Relaxed structures from a DFT study of Li on Zn's site in MgZn3Se4 (P-43m)

They can include metastable forms and reference structures, such as a clean host or a free molecule. Learned potentials proposed many of the starting structures, and made any amorphous part.

A periodic cell (LiMg6Se24Zn17, charge -1), relaxed in r2SCAN:
48
Lattice="-5.7376 -5.7376 5.7376 -5.7376 5.7376 5.7376 -5.7376 0 -11.4751" pbc="T T T"
Se -7.21 -1.461 -10
Zn -8.61 -0.004 -8.558
Se -10.014 -1.491 -7.18
Se -7.232 1.442 -7.196
Zn -8.61 2.819 -5.758
Zn -8.61 -2.923 -5.715
Mg -5.77 0.004 -5.748
Se -9.985 -4.296 -4.272
Se -7.21 -1.474 -4.263
Se -10.013 1.46 -4.254
Li -11.484 -2.862 -2.874
Zn -5.752 -2.866 -2.861
Zn -2.869 0.007 -2.87
Zn -11.477 2.865 -2.868
Zn -8.614 -0.01 -2.833
Se -7.21 -4.277 -1.466
Se -4.269 -1.466 -1.468
Se -12.94 1.458 -1.482
Se -7.191 1.487 -1.47
Se -10.004 4.276 -1.474
Se -9.977 -1.451 -1.448
Zn -8.609 -2.834 -0.014
Mg -17.183 0.006 0.014
Mg -11.451 -0.008 -0.014
Mg -5.742 0.004 0.004
Zn -8.611 2.875 -0.009
Se -12.937 -1.491 1.442
Se -9.997 -4.274 1.455
Se -7.2 -1.466 1.489
Se -10.009 1.485 1.475
Se -4.266 1.461 1.465
Se -7.206 4.27 1.468
Zn -11.471 -2.868 2.841
Zn -14.34 -0.008 2.823
Zn -5.747 -2.867 2.895
Zn -8.608 0.011 2.869
Zn -5.723 2.869 2.861
Se -10.018 -1.466 4.247
Se -7.218 -4.273 4.283
Se -7.204 1.484 4.262
Se -4.27 4.265 4.263
Zn -8.606 -2.831 5.748
Mg -11.472 0.004 5.734
Zn -8.6 2.877 5.744
Mg -5.762 -0.009 5.753
Se -7.24 -1.446 7.185
Se -10.025 1.49 7.206
Zn -8.607 -0.006 8.572

A periodic cell (LiMg6Se24Zn17, charge +1), relaxed in r2SCAN:
48
Lattice="-5.7376 -5.7376 5.7376 -5.7376 5.7376 5.7376 -5.7376 0 -11.4751" pbc="T T T"
Se -10.001 4.262 -7.165
Se -7.339 1.39 -7.082
Zn -8.677 -2.632 -5.808
Mg -11.347 -0.033 -5.825
Mg -5.835 -0.013 -5.676
Zn -8.665 2.785 -5.643
Se -12.394 -2.052 -4.552
Se -10.589 -3.676 -4.528
Se -12.913 4.292 -4.283
Se -7.25 -1.498 -4.191
Se -10.074 1.426 -4.187
Zn -2.949 -0.1 -2.99
Zn -11.519 2.869 -2.869
Zn -8.596 0.013 -2.788
Zn -14.643 0.337 -2.506
Li -11.492 -2.867 -2.34
Se -4.275 -1.486 -1.462
Se -7.171 1.505 -1.472
Se -7.215 -4.273 -1.408
Se -10.082 4.226 -1.391
Se -9.945 -1.359 -1.336
Se -12.965 1.542 -1.338
Mg -0.108 0.026 -0.089
Mg -5.711 0.031 -0.01
Zn -8.614 2.794 0.021
Zn -8.632 -2.816 0.055
Mg -11.456 0.023 0.083
Se -10.035 -4.282 1.434
Se -7.172 -1.439 1.45
Se -4.226 1.538 1.399
Se -7.198 4.225 1.421
Se -12.96 -1.49 1.488
Se -9.999 1.471 1.538
Zn -5.743 -2.876 2.776
Zn -2.83 0.091 2.779
Zn -5.725 2.868 2.825
Zn -11.411 -2.877 2.88
Zn -8.549 0.006 2.87
Zn -11.48 2.843 2.898
Zn -14.051 -0.355 3.268
Se -7.222 -4.381 4.026
Se -4.25 -1.411 4.047
Se -9.929 -1.466 4.272
Se -7.14 1.459 4.281
Zn -8.525 -3.021 5.543
Mg -11.434 -0.043 5.749
Zn -8.53 2.9 5.696
Se -9.941 1.46 7.149

A periodic cell (LiMg6Se24Zn17, atomic moments summing to 0.7 μB), relaxed in r2SCAN:
48
Lattice="-5.7376 -5.7376 5.7376 -5.7376 5.7376 5.7376 -5.7376 0 -11.4751" pbc="T T T"
Zn -8.621 -0.002 -8.568
Se -10.021 -1.494 -7.189
Se -7.261 1.45 -7.193
Mg -5.747 0.015 -5.764
Mg -11.457 -5.716 -5.717
Zn -8.584 -2.892 -5.741
Zn -8.624 2.836 -5.742
Se -9.946 -4.279 -4.282
Se -7.193 -1.473 -4.274
Se -10.017 1.455 -4.252
Li -11.486 -2.87 -2.879
Zn -8.597 -0.01 -2.857
Zn -2.87 -0.013 -2.871
Zn -11.473 2.883 -2.873
Se -7.192 -4.284 -1.47
Se -9.94 -1.461 -1.453
Se -4.269 -1.482 -1.472
Se -12.93 1.459 -1.493
Se -7.189 1.479 -1.476
Se -9.99 4.279 -1.487
Zn -8.591 -2.863 -0.009
Mg -11.444 -0.018 -0.027
Mg -5.744 -0.016 -0.003
Zn -8.61 2.868 -0.014
Se -12.929 -1.497 1.439
Se -9.987 -4.278 1.455
Se -7.198 -1.481 1.486
Se -1.478 -1.459 1.476
Se -9.997 1.47 1.464
Se -4.278 1.455 1.464
Se -7.206 4.256 1.469
Zn -11.466 -2.881 2.837
Zn -14.322 -0.004 2.821
Zn -5.747 -2.888 2.893
Zn -8.606 -0.004 2.865
Zn -11.475 2.858 2.863
Zn -5.731 2.862 2.869
Se -10.016 -1.478 4.243
Se -7.227 -4.279 4.278
Se -7.214 1.475 4.261
Se -4.273 4.269 4.266
Zn -8.622 -2.85 5.742
Mg -11.466 -0.018 5.736
Mg -5.769 -0.012 5.75
Zn -8.601 2.87 5.745
Se -7.265 -1.456 7.181
Se -10.022 1.48 7.205
Zn -8.608 -0.002 8.583

A periodic cell (LiMg12Se48Zn35, charge -1), relaxed in r2SCAN:
96
Lattice="5.7376 11.4751 5.7376 5.7376 5.7376 -11.4751 -5.7376 11.4751 -5.7376" pbc="T T T"
Zn 2.864 11.478 -14.338
Zn -0.001 14.354 -14.344
Zn 2.861 22.933 -14.306
Se 4.266 12.946 -12.942
Se 1.469 15.75 -12.948
Se 4.27 18.673 -12.938
Zn 2.882 8.637 -11.454
Mg 0.005 11.475 -11.478
Mg 5.707 11.451 -11.456
Zn 2.858 14.346 -11.48
Mg -0.031 17.223 -11.493
Mg 5.735 17.208 -11.474
Zn 2.857 20.114 -11.493
Mg 5.733 22.951 -11.471
Se 4.241 10.017 -10.015
Se 1.458 12.953 -10.011
Se -1.473 15.739 -9.998
Se 4.271 15.736 -10.002
Se 1.471 18.678 -10.015
Se 7.207 18.674 -10.001
Se 4.279 21.48 -9.996
Zn 2.876 5.749 -8.567
Zn 0.013 8.602 -8.607
Li 5.736 8.597 -8.606
Zn -2.859 11.472 -8.6
Zn 2.875 11.456 -8.642
Zn 0 14.342 -8.611
Zn 5.738 14.323 -8.603
Zn 2.863 17.213 -8.614
Zn 8.616 17.211 -8.593
Zn 5.737 20.083 -8.603
Zn 2.875 22.953 -8.61
Se 4.238 7.186 -7.189
Se 1.469 10.001 -7.205
Se 7.235 10.019 -7.194
Se -1.453 12.941 -7.215
Se 4.264 12.931 -7.204
Se 1.47 15.743 -7.206
Se 7.206 15.735 -7.206
Se 4.273 18.672 -7.206
Se 10.006 18.676 -7.196
Se 1.473 21.479 -7.208
Se 7.198 21.478 -7.214
Se 4.268 24.422 -7.203
Zn 2.875 8.563 -5.752
Mg 5.767 11.452 -5.755
Zn 2.865 2.871 -5.732
Mg 0.001 5.732 -5.73
Zn -2.865 8.606 -5.738
Mg -5.708 11.483 -5.718
Mg 0.001 11.464 -5.741
Zn -2.879 14.303 -5.719
Zn 2.869 14.333 -5.743
Zn 8.615 14.346 -5.728
Mg -0.005 17.203 -5.735
Mg 5.743 17.205 -5.731
Zn 2.877 20.077 -5.739
Se 1.456 7.198 -4.253
Se -1.456 9.99 -4.27
Se 4.265 10.001 -4.276
Se -4.241 12.922 -4.285
Se 1.464 12.941 -4.266
Se 7.205 12.946 -4.265
Se -1.468 15.742 -4.268
Se 4.265 15.736 -4.266
Se 10.003 15.75 -4.263
Se 1.47 18.679 -4.274
Se 7.204 18.674 -4.271
Se 4.273 21.477 -4.273
Zn 0 2.864 -2.852
Zn 2.858 5.728 -2.863
Zn -0.003 8.599 -2.865
Zn 5.739 8.603 -2.882
Zn -2.878 11.486 -2.905
Zn 2.871 11.464 -2.876
Zn -0.014 14.339 -2.863
Zn 5.737 14.334 -2.863
Zn 2.867 17.211 -2.867
Zn 0.007 20.084 -2.869
Se 1.47 4.261 -1.458
Se 4.272 7.204 -1.471
Se 1.472 10.002 -1.465
Se 4.263 12.936 -1.465
Se 1.468 15.744 -1.464
Se 7.189 15.727 -1.463
Se -1.454 18.695 -1.466
Se 4.271 18.674 -1.469
Se 1.474 21.475 -1.477
Zn 2.866 8.594 0.006
Mg 5.741 11.471 -0.001
Zn 2.867 14.342 0.005
Se 1.472 7.195 1.469
Se 4.271 10.006 1.467
Se 7.205 12.936 1.474
Se 4.265 15.739 1.475
Se 1.468 18.684 1.467

A periodic cell (LiMg12Se48Zn35, charge +1), relaxed in r2SCAN:
96
Lattice="5.7376 11.4751 5.7376 5.7376 5.7376 -11.4751 -5.7376 11.4751 -5.7376" pbc="T T T"
Zn 3.147 16.889 -14.002
Se 4.228 18.738 -12.976
Se 4.243 12.918 -12.911
Se 1.411 15.699 -12.913
Mg -0.034 17.238 -11.466
Mg 5.706 17.244 -11.501
Zn 2.871 14.33 -11.439
Zn 2.86 20.166 -11.421
Se 6.642 7.816 -10.299
Se 4.817 9.412 -10.296
Se -1.469 15.719 -10.058
Se 1.413 12.953 -10.007
Se 4.244 15.767 -10.022
Se 1.461 18.704 -10.03
Se 4.319 21.508 -9.978
Zn 5.74 14.37 -8.663
Zn 5.712 25.811 -8.678
Zn 8.625 11.529 -8.584
Zn -0.076 14.378 -8.588
Zn 2.842 17.242 -8.622
Zn 5.757 20.084 -8.594
Zn 2.877 22.975 -8.627
Zn 2.541 11.828 -8.238
Li 5.743 8.626 -8.093
Se 1.467 21.501 -7.252
Se 1.431 10.001 -7.212
Se -1.544 12.976 -7.182
Se 4.304 12.998 -7.175
Se 7.187 15.749 -7.246
Se 1.442 15.759 -7.226
Se 4.256 18.689 -7.225
Se 7.263 21.469 -7.193
Se 4.297 24.424 -7.234
Se 4.148 7.137 -7.118
Se 7.308 10.137 -7.108
Zn -2.941 14.558 -5.905
Zn 8.661 19.905 -5.914
Zn 8.608 14.375 -5.76
Mg -0.026 17.242 -5.766
Mg 5.74 17.233 -5.766
Mg 11.36 17.259 -5.848
Zn 2.844 20.092 -5.779
Mg 5.731 22.918 -5.773
Zn 2.859 8.601 -5.71
Mg -0.052 11.499 -5.735
Mg 5.779 11.506 -5.688
Zn 2.855 14.425 -5.725
Se 1.405 7.244 -4.302
Se -1.489 9.978 -4.285
Se 4.249 10.032 -4.287
Se 1.453 12.962 -4.312
Se 7.223 13.006 -4.256
Se -1.518 15.78 -4.318
Se 4.266 15.789 -4.277
Se 10.002 15.79 -4.29
Se 1.448 18.711 -4.301
Se 7.23 18.705 -4.31
Se 4.229 21.507 -4.305
Zn 2.914 5.81 -3.016
Zn 5.712 20.105 -2.959
Zn 5.731 8.635 -2.899
Zn 2.841 11.487 -2.894
Zn -0.023 14.377 -2.949
Zn 5.709 14.361 -2.881
Zn 8.578 17.222 -2.864
Zn 2.839 17.25 -2.897
Zn 0.006 20.13 -2.896
Zn 2.844 22.983 -2.906
Zn -0.009 8.577 -2.839
Se 1.46 4.359 -1.723
Se 4.258 7.22 -1.532
Se 1.432 10.022 -1.487
Se 4.23 12.955 -1.504
Se 7.175 15.746 -1.491
Se 1.427 15.764 -1.526
Se -1.44 18.749 -1.487
Se 4.262 18.721 -1.522
Se 1.462 21.535 -1.47
Mg 0.101 5.709 -0.099
Zn 2.841 8.585 -0.058
Mg 5.707 11.473 -0.066
Zn 8.598 14.346 -0.067
Zn 2.827 14.361 -0.058
Mg 5.718 17.238 -0.052
Mg -0.014 17.23 -0.031
Zn 2.832 20.066 -0.048
Se 1.456 7.198 1.441
Se 4.258 9.97 1.381
Se 7.207 12.929 1.381
Se 1.429 12.969 1.414
Se 4.229 15.772 1.391
Se 1.472 18.683 1.446
Zn 2.797 11.397 2.715
Zn 5.722 14.345 2.715
Zn 2.87 17.209 2.841
Se 4.239 12.86 4.012

A periodic cell (LiMg6Se24Zn17, charge +1), relaxed in HSE06 with forces of up to 0.16 eV/Å left:
48
Lattice="-5.7376 -5.7376 5.7376 -5.7376 5.7376 5.7376 -5.7376 0 -11.4751" pbc="T T T"
Se -7.176 -1.44 -10.021
Se -10 4.256 -7.153
Se -7.331 1.399 -7.09
Zn -8.673 -2.642 -5.802
Mg -11.348 -0.038 -5.827
Mg -5.838 -0.008 -5.672
Zn -8.661 2.783 -5.641
Se -12.379 -2.068 -4.554
Se -10.604 -3.662 -4.529
Se -7.257 -1.495 -4.19
Se -10.076 1.422 -4.191
Zn -2.947 -0.099 -2.984
Zn -11.52 2.868 -2.875
Zn -8.604 0.012 -2.789
Zn -14.646 0.335 -2.502
Li -11.496 -2.864 -2.338
Se -4.276 -1.493 -1.466
Se -7.172 1.501 -1.475
Se -7.211 -4.267 -1.401
Se -10.091 4.228 -1.389
Se -9.956 -1.364 -1.344
Se -12.959 1.541 -1.339
Mg -0.106 0.03 -0.088
Mg -5.707 0.03 -0.013
Zn -8.616 2.794 0.015
Zn -8.639 -2.817 0.05
Mg -11.453 0.025 0.085
Se -10.035 -4.279 1.439
Se -7.173 -1.442 1.446
Se -4.22 1.539 1.399
Se -7.204 4.22 1.424
Se -12.957 -1.488 1.482
Se -9.99 1.473 1.54
Zn -5.738 -2.875 2.773
Zn -2.833 0.089 2.785
Zn -5.719 2.871 2.828
Zn -11.416 -2.874 2.88
Zn -8.546 0.004 2.874
Zn -11.484 2.843 2.892
Zn -14.052 -0.354 3.269
Se -7.217 -4.371 4.031
Se -4.248 -1.422 4.059
Se -9.932 -1.466 4.267
Se -7.139 1.463 4.279
Zn -8.528 -3.013 5.542
Mg -11.435 -0.047 5.749
Zn -8.527 2.905 5.693
Se -9.938 1.462 7.142

A periodic cell (LiMg6Se24Zn17, net moment 1 μB), relaxed in HSE06:
48
Lattice="-5.7376 -5.7376 5.7376 -5.7376 5.7376 5.7376 -5.7376 0 -11.4751" pbc="T T T"
Zn -8.617 -0.001 -8.573
Se -10.024 -1.488 -7.186
Se -7.257 1.454 -7.181
Mg -5.734 0.014 -5.761
Mg -11.469 -5.715 -5.719
Zn -8.582 -2.887 -5.742
Zn -8.624 2.851 -5.742
Se -9.951 -4.271 -4.286
Se -7.19 -1.467 -4.276
Se -10.023 1.453 -4.26
Li -11.486 -2.873 -2.878
Zn -8.605 -0.017 -2.863
Zn -2.865 -0.01 -2.87
Zn -11.473 2.885 -2.875
Se -7.19 -4.284 -1.476
Se -4.27 -1.472 -1.47
Se -12.927 1.458 -1.491
Se -7.193 1.469 -1.477
Se -9.992 4.276 -1.484
Se -9.947 -1.475 -1.447
Zn -8.587 -2.873 -0.005
Mg -11.446 -0.018 -0.025
Mg -5.742 -0.014 0
Zn -8.607 2.867 -0.012
Se -12.927 -1.489 1.442
Se -9.991 -4.283 1.455
Se -7.199 -1.476 1.481
Se -1.477 -1.46 1.474
Se -10.003 1.466 1.456
Se -4.279 1.458 1.466
Se -7.203 4.264 1.462
Zn -11.464 -2.884 2.839
Zn -14.328 -0.001 2.825
Zn -5.747 -2.886 2.889
Zn -8.608 0 2.866
Zn -11.467 2.86 2.864
Zn -5.738 2.863 2.868
Se -10.02 -1.474 4.246
Se -7.22 -4.279 4.279
Se -7.208 1.471 4.266
Se -4.278 4.275 4.268
Zn -8.62 -2.854 5.737
Mg -11.467 -0.013 5.734
Zn -8.604 2.869 5.74
Mg -5.777 -0.017 5.751
Se -7.252 -1.476 7.187
Se -10.019 1.476 7.207
Zn -8.601 -0.012 8.58

A periodic cell (LiMg6Se24Zn17, charge -1), relaxed in HSE06:
48
Lattice="-5.7376 -5.7376 5.7376 -5.7376 5.7376 5.7376 -5.7376 0 -11.4751" pbc="T T T"
Zn -8.604 0 -8.556
Se -10.017 -1.484 -7.182
Se -7.222 1.451 -7.202
Mg -5.772 0.007 -5.755
Zn -8.602 2.822 -5.762
Zn -8.614 -2.917 -5.713
Se -9.995 -4.284 -4.271
Se -7.205 -1.473 -4.262
Se -10.014 1.465 -4.26
Li -11.481 -2.862 -2.871
Zn -5.753 -2.868 -2.861
Zn -2.869 0.006 -2.869
Zn -11.477 2.866 -2.868
Zn -8.62 -0.017 -2.838
Se -7.212 -4.278 -1.467
Se -9.987 -1.456 -1.454
Se -4.274 -1.463 -1.463
Se -12.94 1.464 -1.477
Se -7.19 1.482 -1.475
Se -10.004 4.277 -1.47
Zn -8.615 -2.834 -0.019
Mg -17.182 0.008 0.02
Mg -11.453 -0.015 -0.022
Mg -5.743 0.008 0.007
Zn -8.61 2.872 -0.011
Se -12.937 -1.484 1.447
Se -9.998 -4.279 1.451
Se -7.199 -1.465 1.484
Se -1.474 -1.462 1.473
Se -10.014 1.48 1.47
Se -4.264 1.46 1.468
Se -7.204 4.274 1.463
Zn -11.469 -2.869 2.839
Zn -14.35 0 2.819
Zn -5.746 -2.868 2.897
Zn -8.607 0.011 2.868
Zn -5.723 2.869 2.861
Se -7.215 -4.278 4.286
Se -10.018 -1.464 4.252
Se -7.201 1.48 4.267
Se -4.274 4.266 4.264
Mg -11.472 0.008 5.733
Zn -8.603 2.873 5.747
Zn -8.601 -2.833 5.753
Mg -5.763 -0.015 5.761
Se -7.231 -1.456 7.19
Se -10.023 1.483 7.213
Zn -8.596 -0.016 8.575

A periodic cell (LiMg6Se24Zn17, net moment 1 μB), relaxed in HSE06:
48
Lattice="-5.7376 -5.7376 5.7376 -5.7376 5.7376 5.7376 -5.7376 0 -11.4751" pbc="T T T"
Se -7.244 1.43 -7.195
Zn -8.524 -2.818 -5.798
Zn -8.619 2.812 -5.751
Mg -5.756 0.024 -5.743
Se -9.812 -4.423 -4.412
Se -7.186 -1.468 -4.262
Se -10.017 1.458 -4.254
Zn -2.893 0.001 -2.868
Zn -11.462 2.876 -2.88
Li -11.621 -2.811 -2.802
Zn -8.606 -0.007 -2.849
Se -7.185 -4.271 -1.452
Se -9.959 -1.518 -1.514
Se -4.283 -1.47 -1.464
Se -12.919 1.443 -1.491
Se -7.199 1.484 -1.477
Se -10.007 4.274 -1.459
Se -15.738 -1.441 -1.442
Zn -8.6 -2.843 -0.002
Mg -11.414 -0.045 -0.048
Mg -5.748 0.011 0.008
Mg -0.102 -0.021 -0.015
Zn -8.602 2.865 0.003
Se -12.931 -1.487 1.426
Se -10 -4.26 1.456
Se -7.2 -1.466 1.486
Se -1.507 -1.467 1.505
Se -10.003 1.46 1.457
Se -4.289 1.484 1.484
Se -7.218 4.279 1.476
Zn -11.465 -2.873 2.857
Zn -5.756 -2.875 2.888
Zn -14.26 -0.066 2.93
Zn -8.601 0.01 2.872
Zn -2.913 0.011 2.914
Zn -11.466 2.852 2.86
Zn -5.748 2.887 2.88
Se -10.027 -1.454 4.247
Se -7.255 -4.251 4.274
Se -4.301 -1.482 4.294
Se -7.215 1.491 4.273
Zn -8.645 -2.827 5.748
Zn -8.622 2.872 5.747
Mg -11.466 -0.004 5.754
Mg -5.774 0.004 5.759
Se -7.244 -1.459 7.173
Se -10.026 1.485 7.22
Zn -8.606 -0.01 8.566

A periodic cell (LiMg6Se24Zn17, charge +1), relaxed in DD-RSH-CAM with forces of up to 0.25 eV/Å left:
48
Lattice="-5.7376 -5.7376 5.7376 -5.7376 5.7376 5.7376 -5.7376 0 -11.4751" pbc="T T T"
Se -7.165 -1.432 -10.028
Se -7.316 1.397 -7.088
Se -10.01 4.262 -7.138
Zn -8.673 -2.645 -5.795
Mg -11.346 -0.045 -5.824
Mg -5.838 -0.006 -5.675
Zn -8.659 2.783 -5.641
Se -10.621 -3.665 -4.52
Se -12.362 -2.065 -4.542
Se -7.246 -1.485 -4.196
Se -10.087 1.411 -4.201
Zn -2.949 -0.103 -2.988
Zn -11.522 2.865 -2.871
Zn -8.607 0.011 -2.79
Zn -14.623 0.314 -2.518
Li -11.495 -2.865 -2.33
Se -4.285 -1.484 -1.454
Se -7.163 1.496 -1.47
Se -7.201 -4.271 -1.39
Se -10.103 4.238 -1.384
Se -9.973 -1.361 -1.345
Se -12.952 1.529 -1.328
Mg -0.107 0.033 -0.084
Zn -8.642 -2.817 0.046
Mg -5.709 0.032 -0.013
Zn -8.622 2.792 0.013
Mg -11.454 0.023 0.082
Se -10.044 -4.288 1.429
Se -7.167 -1.433 1.434
Se -4.23 1.535 1.39
Se -7.193 4.225 1.412
Se -12.955 -1.473 1.473
Se -10.003 1.463 1.534
Zn -5.736 -2.876 2.767
Zn -2.828 0.094 2.781
Zn -5.718 2.871 2.833
Zn -11.415 -2.87 2.875
Zn -8.546 0.005 2.874
Zn -11.485 2.845 2.895
Zn -14.071 -0.336 3.255
Se -7.21 -4.381 4.035
Se -4.251 -1.416 4.062
Se -9.94 -1.456 4.278
Se -7.128 1.45 4.292
Zn -8.524 -3.01 5.547
Zn -8.526 2.905 5.693
Mg -11.433 -0.043 5.751
Se -9.937 1.448 7.133

A periodic cell (LiMg6Se24Zn17, net moment 1 μB), relaxed in DD-RSH-CAM with forces of up to 0.13 eV/Å left:
48
Lattice="-5.7376 -5.7376 5.7376 -5.7376 5.7376 5.7376 -5.7376 0 -11.4751" pbc="T T T"
Se -7.199 -1.439 -10.007
Zn -8.611 0.019 -8.595
Se -10.018 -1.464 -7.181
Se -7.237 1.465 -7.159
Zn -8.58 -2.894 -5.757
Mg -5.713 0.018 -5.762
Mg -11.474 -5.693 -5.711
Zn -8.636 2.865 -5.732
Se -9.966 -4.242 -4.265
Se -7.182 -1.459 -4.307
Se -10.042 1.438 -4.274
Li -11.504 -2.885 -2.89
Zn -8.61 -0.03 -2.897
Zn -2.858 -0.013 -2.868
Zn -11.474 2.882 -2.877
Zn -5.737 2.854 -2.89
Se -7.171 -4.287 -1.466
Se -9.972 -1.496 -1.45
Se -4.275 -1.468 -1.463
Se -12.917 1.444 -1.491
Se -7.206 1.441 -1.473
Se -10.002 4.287 -1.482
Zn -8.577 -2.89 0.003
Mg -11.473 -0.029 -0.026
Mg -5.74 -0.013 -0.002
Zn -8.608 2.869 -0.017
Se -12.936 -1.477 1.444
Se -10.015 1.449 1.434
Se -9.998 -4.288 1.459
Se -7.191 -1.47 1.47
Se -4.292 1.456 1.454
Se -7.194 4.265 1.452
Zn -14.325 0.012 2.843
Zn -5.732 -2.881 2.883
Zn -8.612 -0.003 2.867
Zn -11.462 2.862 2.857
Zn -5.737 2.867 2.876
Se -7.21 -4.274 4.282
Se -10.03 -1.473 4.257
Se -7.203 1.458 4.275
Zn -8.613 -2.848 5.741
Mg -11.462 -0.012 5.737
Zn -8.601 2.87 5.744
Mg -5.785 -0.033 5.755
Se -7.215 -1.496 7.21
Se -10.017 1.462 7.199
Zn -8.597 -0.026 8.581
Se -10.029 -1.441 10.029

A periodic cell (LiMg6Se24Zn17, charge -1), relaxed in DD-RSH-CAM:
48
Lattice="-5.7376 -5.7376 5.7376 -5.7376 5.7376 5.7376 -5.7376 0 -11.4751" pbc="T T T"
Zn -8.599 0.003 -8.556
Se -10.024 -1.474 -7.176
Se -7.204 1.453 -7.203
Mg -5.772 0.011 -5.759
Zn -8.598 2.824 -5.765
Mg -11.445 -5.726 -5.713
Zn -8.619 -2.915 -5.709
Mg -11.498 -0.018 -5.711
Se -10.014 -4.282 -4.27
Se -7.196 -1.463 -4.272
Se -10.021 1.459 -4.27
Li -11.481 -2.862 -2.871
Zn -5.754 -2.868 -2.862
Zn -2.869 0.006 -2.869
Zn -11.477 2.867 -2.868
Zn -8.625 -0.02 -2.841
Se -7.205 -4.287 -1.459
Se -10.005 -1.456 -1.455
Se -4.282 -1.456 -1.455
Se -12.933 1.459 -1.467
Se -7.184 1.471 -1.469
Se -10.012 4.285 -1.462
Zn -8.62 -2.835 -0.023
Mg -11.455 -0.018 -0.026
Mg -5.743 0.008 0.007
Zn -8.611 2.871 -0.011
Se -10.007 -4.289 1.443
Se -12.931 -1.473 1.44
Se -7.192 -1.459 1.474
Se -1.466 -1.454 1.464
Se -10.024 1.469 1.461
Se -4.271 1.451 1.459
Se -7.195 4.281 1.455
Zn -11.469 -2.87 2.839
Zn -14.354 0.004 2.82
Zn -5.746 -2.868 2.897
Zn -8.607 0.011 2.868
Zn -5.722 2.869 2.861
Se -7.206 -4.287 4.294
Se -10.025 -1.458 4.262
Se -7.191 1.47 4.277
Se -4.283 4.276 4.274
Mg -11.472 0.008 5.733
Zn -8.603 2.872 5.747
Zn -8.596 -2.834 5.756
Se -7.213 -1.457 7.192
Se -10.03 1.472 7.206
Zn -8.592 -0.019 8.578

A periodic cell (LiMg6Se24Zn17, net moment 1 μB), relaxed in DD-RSH-CAM:
48
Lattice="-5.7376 -5.7376 5.7376 -5.7376 5.7376 5.7376 -5.7376 0 -11.4751" pbc="T T T"
Zn -8.65 0.014 -8.561
Se -7.223 1.427 -7.198
Zn -8.519 -2.801 -5.804
Zn -8.614 2.812 -5.756
Mg -5.756 0.027 -5.743
Se -9.817 -4.437 -4.426
Se -7.175 -1.455 -4.265
Se -10.024 1.452 -4.264
Zn -2.894 0 -2.869
Zn -11.464 2.872 -2.877
Li -11.621 -2.811 -2.801
Zn -8.611 -0.008 -2.849
Se -9.977 -1.521 -1.518
Se -4.291 -1.461 -1.454
Se -12.915 1.432 -1.477
Se -7.193 1.475 -1.47
Se -7.176 -4.273 -1.44
Se -15.747 -1.426 -1.426
Se -10.021 4.279 -1.447
Mg -11.412 -0.05 -0.054
Zn -8.604 -2.841 -0.003
Mg -5.749 0.012 0.007
Mg -0.117 -0.025 -0.018
Zn -8.602 2.865 0.003
Se -10.01 -4.267 1.449
Se -12.928 -1.472 1.414
Se -10.014 1.448 1.445
Se -7.194 -1.457 1.476
Se -1.502 -1.462 1.501
Se -4.299 1.476 1.475
Se -7.208 4.287 1.468
Zn -11.469 -2.871 2.855
Zn -5.757 -2.875 2.886
Zn -14.254 -0.072 2.947
Zn -8.601 0.011 2.873
Zn -11.463 2.852 2.86
Zn -5.745 2.89 2.883
Se -7.25 -4.257 4.28
Se -4.314 -1.47 4.301
Se -10.036 -1.447 4.256
Se -7.204 1.483 4.282
Zn -8.623 2.871 5.747
Zn -8.644 -2.827 5.752
Mg -11.465 -0.003 5.754
Mg -5.774 0.004 5.763
Se -7.223 -1.463 7.172
Se -10.031 1.474 7.214
Zn -8.601 -0.015 8.566
